Computed values

Mo/o-Hf0.5Zr0.5O2/Mo stack in short circuit ((001)-oriented Pca2_1 film, (110)-oriented metal), 8 cation planes thick, ordered alloy, bcc Mo strained to fit the film, abrupt single-domain model, polarization counted from cubic fluorite, with 1/2 O removed and 1/2 N added for each outermost cation at its top interface, polarized away from the top interface; r2SCAN+rVV10 (remark: not checked against measurements; includes any change in the interface's reconstruction); energy change from the stoichiometric interface (relative to O2 and N2 at 0 K, uncorrected): 2.22 eV per O replaced